Calculated properties

The reaction Si-N + HBr → Si-Br + H-N of one molecule with one Si-N bond in hydrogenated amorphous silicon carbonitride (SiCN:H) with 39% H (modelled as Si36N22C28H54) (at one 1.79 Å bond picked for a low product, with the attacked Si bonded to 4 N, and the leaving N to 3 Si at angles of 112° and 127° to the bond, at the transition state) was studied in r2SCAN+rVV10 (remark: the glass is a bond-switching model), where its q_Bader(attacked Si) equals 3.05 e, its Bader charge q(N) of the leaving atom equals -2.18 e, its Bader charge of the molecule-derived Br equals -0.46 e and its partial charge (Bader) on the transferred H equals 0.34 e.
Within r2SCAN+rVV10, the reaction Si-O + H2O → Si-OH + H-O of one molecule with one Si-O bond in BPSG with an atomic ratio B:P:Si = 3:2:14 (modeled as Si28B6P4O75) (product of attack on a representative 1.62 Å Si–O bond, attacked Si initially coordinated by 4 O, leaving O by 2 Si at 143° to that bond) (remark: the glass is a bond-switching model) is found to have a q_Bader(attacked Si) of 3.26 e, a Bader charge q(O) of the leaving atom of -1.47 e, a Bader charge of the molecule-derived O of -1.47 e and a partial charge (Bader) on the transferred H of 0.66 e.
Within r2SCAN+rVV10, the reaction Si-O + H2 → Si-H + H-O of one molecule with one Si-O bond in H-free amorphous silicon oxycarbide with 9 at.% C (Si42C10O64 model) (local environment of one typical 1.63 Å bond before the molecule approaches: 4 O around the attacked Si, 2 Si around the departing O, with a 134° bond angle at the latter) (remark: the glass is a bond-switching model) is found to have a q_Bader(attacked Si) of 3.26 e and a Bader charge q(O) of the leaving atom of -1.63 e.
The reaction Si-CH3 + HF → Si-F + CH4 of one molecule with one Si-CH3 bond in OSG (SiCOH) with two methyl groups per three Si atoms (modeled as Si27C18O45H54) (for a single bond of 1.84 Å chosen as representative, the attacked Si having 3 O and 1 C nearest neighbours and the leaving C having 3 H and 1 Si at 110°, 111° and 111° to the bond, molecule adjacent prior to reaction) was studied in r2SCAN+rVV10 (remark: the glass is a bond-switching model), where its q_Bader(attacked Si) equals 3.14 e, its Bader charge q(C) of the leaving atom equals -0.81 e, its Bader charge of the molecule-derived F equals -0.80 e and its partial charge (Bader) on the transferred H equals 0.75 e.